{"formula": "BeSe", "sg": "P4/nmm", "case": "-1% uniaxial strain along [100]", "xc": "PBEsol+D3", "computed lowest direct band-gap energy E_dir [eV]": 4.162, "experiment": "unstrained BeSe (zincblende, F-43m): smallest direct gap = 5.5 eV (direct gap at zone centre)"}
{"formula": "NaZn2GaO4", "sg": "I-42m", "case": "+2% biaxial strain in the (110) plane, other dimensions held", "xc": "r²SCAN", "remark": "without LO-TO splitting", "highest-frequency Γ mode without LO–TO splitting [cm⁻¹]": 629}
{"formula": "Ni₂LuCaAs₂", "sg": "P-3m1", "xc": "GGA-PBEsol", "density of states within about 0.2 eV of the Fermi energy [states/eV per atom]": 0.505, "shear modulus (VRH average) [GPa]": 47.32, "Young's modulus (Voigt–Reuss–Hill average) [GPa]": 122.3, "elastic stiffness constant C11 [GPa]": 203.7, "elastic stiffness constant C12 [GPa]": 106.3, "elastic stiffness constant C13 [GPa]": 53.91}
{"formula": "Bi₂Na₂O₂SSe", "sg": "P4mm", "case": "+0.75% uniaxial strain along [001]", "xc": "BLYP", "energy relative to the unstrained structure [meV/atom]": 0.192, "uniaxial stress (tension positive) [GPa]": 0.517}
{"formula": "CuAsSe", "sg": "Pnma", "xc": "GGA-PBEsol", "lowest ω_opt(Γ) (< 0 if imaginary) [cm⁻¹]": 35.78, "mean κ_lat (T = 300 K) [W/(m K)]": 7.075, "average lattice thermal conductivity of the isotopically pure crystal at 300 K [W/(m K)]": 7.151}
{"formula": "BaSr2TiSn2O9", "sg": "P3m1", "xc": "evGW0@r2SCAN", "computed lowest direct band-gap energy E_dir [eV]": 5.581}
{"formula": "V2Ag", "sg": "Fmmm", "xc": "GGA-PBEsol", "D_calc [g/cm^3]": 8.150, "mean nearest-neighbour (NN) spacing [angstrom]": 2.508, "cell parameter a [angstrom]": 3.105, "b [angstrom]": 4.237, "c-axis lattice parameter [angstrom]": 12.99, "mean distance d_avg of the 12 nearest atoms from the Ag site [angstrom]": 2.840}
{"formula": "PbSi₅C₄Ge₂", "sg": "P3m1", "xc": "r2SCAN-L", "density of states within about 0.4 eV of the Fermi energy [states/eV per atom]": 0.160}
{"formula": "Al₂ZnPtCa", "sg": "I4mm", "xc": "GGA-PBEsol", "volume [Å³/atom]": 18.8}
{"formula": "MgRb₄P₂", "sg": "R-3m", "case": "on the lattice of Rb4CdP2", "xc": "r²SCAN", "computed lowest direct band-gap energy E_dir [eV]": 0.930}
{"formula": "BaRh2Sn2", "sg": "I4/mmm", "xc": "r2SCAN+rVV10", "computed band-gap energy [eV]": 0.00}
{"formula": "Nb₄Ta₃", "sg": "I4/mmm", "case": "-2.4% biaxial strain in the (001) plane", "xc": "r2SCAN+SOC", "volume [Å³/atom]": 17.7}
{"formula": "GaNi₄Fe₃", "sg": "P4/mmm", "xc": "HISS", "remark": "doubtful: it relaxed to a cell whose proportions differ from the given one's by over 8%", "computed band-gap energy [eV]": 0.00}
{"formula": "PdIrSi", "sg": "F-43m", "xc": "GGA-PBEsol", "incompressibility [GPa]": 233}
{"formula": "MgV2Ga4", "sg": "I4/mmm", "xc": "r2SCAN-L", "formation enthalpy [eV atom⁻¹]": -0.16}
{"formula": "Sn₄CuPd₂", "sg": "R-3m", "xc": "HSE", "lowest ω_opt(Γ) (< 0 if imaginary) [cm⁻¹]": 51.40}
{"formula": "Y4AuZn2Al", "sg": "R-3m", "xc": "r²SCAN", "formation enthalpy [eV atom⁻¹]": -0.56}
{"formula": "V₅NbHf₂S₁₂", "sg": "P1", "case": "+1.2% biaxial strain in the (001) plane", "xc": "HSE", "volume [Å³/atom]": 20.2}
{"formula": "HfPdAgAl", "sg": "F-43m", "case": "at 20 GPa", "xc": "HSE", "remark": "without LO-TO splitting", "highest-frequency Γ mode without LO–TO splitting [cm⁻¹]": 279}
{"formula": "CdHg2ZnS4", "sg": "I-42m", "xc": "PET-OMAD-S (machine-learned potential)", "incompressibility [GPa]": 63}
{"formula": "Ti2Ge", "sg": "P63/mmc", "case": "on the lattice of Ti2Sn", "xc": "PET-OMat-S (machine-learned potential)", "remark": "without LO-TO splitting", "highest-frequency Γ mode without LO–TO splitting [cm⁻¹]": 234}
{"formula": "CaZn2GaAl", "sg": "F222", "xc": "HSE", "volume [Å³/atom]": 19.4}
{"formula": "Al₂BaSe₄", "sg": "I422", "xc": "GGA-PBEsol", "long-wavelength refractive index n∞ averaged over polarisation directions": 2.355, "birefringence (ne − no)": 0.152}
{"formula": "L1₁-ordered CuPt", "case": "+4.5% biaxial strain in the (11-20) plane, other dimensions held", "xc": "PET-OMAD-S (machine-learned potential)", "energy relative to the unstrained structure [meV/atom]": 68.70, "average in-plane stress (tensile positive) [GPa]": 16.52}